Simulation summary

- gaseous Pb(NMe2): PBE0-D3(BJ) d(Pb-N), centre to ligand 2.125 Å, q(Pb) of the central atom, IAO 0.27 e, atoms-in-molecules (AIM) charge of the central Pb atom 0.47 e
- reaction Rh(C2H4)2(acac)(g) → Rh(s) + CH2CO(g) + 2 C2H4(g) + C2H2(g) + CO(g) + 3/2 H2(g), acac: acetylacetonate: CCSD(T) with measured sublimation enthalpies heat of reaction at 298 K (ΔH) 4.43 eV
- one H substituting for O in amorphous In-Ga-Zn oxide (In:Ga:Zn = 3:1:2), charge state -1, H bonded to In (1.81 Å), closest O 2.69 Å away from H: DFT (r2SCAN) (remark: a learned potential made the glass; this method's wavenumbers just missed their lab check) highest hydrogen mode frequency, harmonic 1540 1/cm, QTAIM charge of H -0.46 e
- the gas-phase ligand exchange AlH(CH3)2 + AlH(CH3)2 → AlH2(CH3) + Al(CH3)3: ωB97X-D3(BJ) Al-C distance (reacting bond in the reactant) 1.95 Å, Al-C Mayer bond order (reacting bond in the reactant) 1.06, Al-H distance (reacting bond in the reactant) 1.59 Å, Al-H Mayer bond order (reacting bond in the reactant) 0.94, Hirshfeld charge on the Al in the reactant 0.55 e
- LuAlSi (Cmcm), relaxed using the r2SCAN functional, a the shortest axis and b the longest: hybrid DFT (HSE06) ballistic conductance per unit area across the (111) plane 0.455 ×10¹⁵ S/m²
- reaction Ru(C6H6)(tmm)* → Ru(cyclo[CCHCHCHCHCH])(tmm)* + H* on Ru(0001), tmm: trimethylenemethane: r²SCAN+rVV10//rev-vdW-DF2 (remark: this method puts whole depositions too far uphill) reaction energy at infinite separation of the adsorbed species -3.56 eV
- t-Hf₀.₂₅Zr₀.₇₅O₂ (space group P42/nmc) with uncompensated vacancies on 6.25% of the O sublattice, cell and ions relaxed to zero stress, single Zr₂₄Hf₈O₆₀ SQS cell: DFT (PBEsol) (remark: the same calculation in r2SCAN+rVV10 missed its lab check) relative energy (polar Pca2_1 phase = 0) 27.3 meV per formula unit
- bare (110) face of tungsten, reaction Ru(tmm)(CO)3 → C7H5O3Ru* + H* (by C-H scission; Ru(tmm)(CO)3 = tricarbonyl(trimethylenemethane)ruthenium) at a full inhibitor layer of butanethiol (bound by BuSH → C4H9* + S* + ½ H2; 2.7 per nm²), A = 1.48 nm² per cell: r²SCAN+rVV10 (remark: an unconfirmed saddle; the inhibitors move aside, over an unknown barrier) Bader charge of the reacting W atom at the transition state 0.35 e, Bader charge of the reacting C atom at the transition state -0.49 e, Bader charge of the reacting H atom at the transition state -0.11 e
- gas-phase dissociative ionization e⁻ + AlBr3(SMe2) → AlBr3 + Me2S⁺ + 2 e⁻: r²SCAN-D4//ωB97X-D3(BJ) (remark: not checked against measurements) 0 K thermochemical limit for the reaction 9.66 eV
- outward diffusion of F at the Mo(110) surface, 1.8 F atoms/nm², from its most stable site 2.15 to 4.3 Å deep to that on the surface: RPBE + harmonic transition-state theory on rescaled rev-vdW-DF2 geometries and vibrations (remark: not checked against measurements) lg(k/s⁻¹) at 200 °C 4.0, lg(k/s⁻¹) at 300 °C 5.6, lg(k/s⁻¹) at 400 °C 6.7
- amorphous multicomponent oxide with In, Ga and Zn cations in a mole ratio of 1:1:2, Zn atom (bonded to 4 O; 3.07 Å from the defect) at an O vacancy holding one H (charge -1; as H on metal; the missing O was bonded to 2 Ga and 1 Zn; nearest metals In at 1.8 Å, Zn at 2.1 Å, Ga at 2.7 Å, In at 3.0 Å and Ga at 3.1 Å): LAK on r²SCAN geometries (remark: such values missed their lab check; a learned potential made the glass; it may ionize in a larger cell; metals trap two of the electrons, and in HSE06 such forms are almost never as stable as charge +1) C_Q(⁶⁷Zn) -18.5 MHz
- Ti-doped In₂O₃ (Ia-3, 9.5×10²⁰ cm⁻³, 3.12% of In sites substituted), charge-neutral periodic doping, site bonded to 6 oxygen atoms, cell fixed to the undoped r2SCAN lattice, dopant site symmetry 2, no spin-orbit interaction: DFT (r2SCAN) (remark: not checked against measurements; another form is close in energy, and other methods may prefer it) energy shift of the top of the valence band on doping, with the cores of the host atoms lined up -0.032 eV, spectral weight retained by the valence band edge 92 %, Ti contribution to the valence band maximum 0.1 %, ΔEC on doping (host-core aligned) 0.043 eV, retained spectral weight at the conduction band minimum (CBM) 98 %, atom-projected weight of Ti at the conduction band edge EC 0.5 %
- isolated system of one neutral copper atom and one neutral rubidium atom, for the lowest-energy unrestricted determinant found: scalar-relativistic r²SCAN ⟨S²⟩ at 1.2 Å 0.00, ⟨S²⟩ at 1.3 Å 0.00, ⟨S²⟩ at 1.4 Å 0.00, ⟨S²⟩ at 1.5 Å 0.00, ⟨S²⟩ at 1.6 Å 0.00, ⟨S²⟩ at 1.8 Å 0.00
- hydroxylated alpha-phase Al₂O₃ (0001) with 15.3 × 10¹⁴ bridging OH groups per cm², B atom (in BCl2; bonded to 2 Cl, and to O of the surface) of the adsorbed product of the step O-H* + BCl3 → O-BCl2* + HCl, areal coverage of 0.73 per square nanometer: r²SCAN ΔSCF on r²SCAN+rVV10 geometries (remark: not checked against measurements; the product may have lower forms) B 1s initial-state shift vs. B bound to 3 Cl in BCl₃(g) -1.65 eV
- gaseous F3NO, name: trifluoramine oxide: ωB97X-D3(BJ) d(N–O) 1.156 Å, central atom–ligand distance d(N–F) 1.415 Å, F–N–F valence angle 101 degrees, F-N-O bond angle 117 degrees
- isolated system of one neutral rubidium atom and one neutral tin atom, lowest-energy state found, μ > 0 for Sn(δ+) polarity: scalar-relativistic r²SCAN dipole moment at a separation of 2.2 Å -7.31 D, dipole moment at a separation of 2.4 Å -5.65 D, dipole moment at a separation of 2.6 Å -7.07 D, dipole moment at a separation of 2.8 Å -8.08 D